Within MACE-MPA-0 (machine-learned potential), Nb<sub>5</sub>Co (Cmmm, #65) (remark: without LO-TO splitting) is found to have a top zone-centre optical mode of 226 cm⁻¹.
Within GGA-PBEsol, TiIr<sub>8</sub> (I4/mmm, #139) (remark: without LO-TO splitting) is found to have a top zone-centre optical mode of 277 cm⁻¹.
Ti<sub>2</sub>InS (R3m, #160) was studied in GGA-PBEsol (remark: without LO-TO splitting), where its top zone-centre optical mode equals 426 cm⁻¹.
Within EAM (force field), MgPdAu<sub>6</sub> (I4/mmm, #139) (remark: without LO-TO splitting) is found to have a top zone-centre optical mode of 307 cm⁻¹.
HfZrGe<sub>2</sub> (Pmc2<sub>1</sub>, #26) was studied in GGA-PBEsol (remark: without LO-TO splitting), where its top zone-centre optical mode equals 261 cm⁻¹.
Within GGA-PBEsol, Ba<sub>2</sub>CN<sub>2</sub>I<sub>2</sub> (C2/m, #12) (remark: without LO-TO splitting) is found to have a top zone-centre optical mode of 1973 cm⁻¹.
Within MACE-MPA-0 (machine-learned potential), Ti<sub>4</sub>Ir<sub>3</sub> (P-1, #2) (remark: doubtful; without LO-TO splitting) is found to have a top zone-centre optical mode of 275 cm⁻¹.
Ca<sub>4</sub>IrZn (C2/c, #15) was studied in MACE-MPA-0 (machine-learned potential) (remark: without LO-TO splitting), where its top zone-centre optical mode equals 207 cm⁻¹.
Within GGA-PBEsol, Y<sub>2</sub>PdSe (R-3m, #166) (remark: without LO-TO splitting) is found to have a top zone-centre optical mode of 184 cm⁻¹.
NbNi<sub>2</sub>Zn<sub>3</sub> (P4/mmm, #123) was studied in PET-OMat-S (machine-learned potential) (remark: without LO-TO splitting), where its top zone-centre optical mode equals 239 cm⁻¹.
Within GGA-PBEsol, CrIr<sub>5</sub> (P-62m, #189) (remark: without LO-TO splitting) is found to have a top zone-centre optical mode of 246 cm⁻¹.
Within PET-MAD-S 1.6 (machine-learned potential), FrSeO<sub>2</sub>F (P2<sub>1</sub>/m, #11) (remark: doubtful: it relaxed to a cell whose proportions differ from the given one's by over 8%; without LO-TO splitting) is found to have a top zone-centre optical mode of 875 cm⁻¹.
Within GGA-PBEsol, CaSbO<sub>4</sub> (P-1, #2) (remark: without LO-TO splitting) is found to have a top zone-centre optical mode of 930 cm⁻¹.
Within SevenNet-0 (machine-learned potential), Pd<sub>2</sub>AgZn<sub>6</sub> (P-62m, #189) (remark: without LO-TO splitting) is found to have a top zone-centre optical mode of 172 cm⁻¹.
MgCdZnTe<sub>3</sub> (Imm2, #44) was studied in PET-OMat-S (machine-learned potential) (remark: without LO-TO splitting), where its top zone-centre optical mode equals 264 cm⁻¹.
Within MACE-MPA-0 (machine-learned potential), PtAg<sub>2</sub>Cu<sub>4</sub> (R3m, #160) (remark: without LO-TO splitting) is found to have a top zone-centre optical mode of 230 cm⁻¹.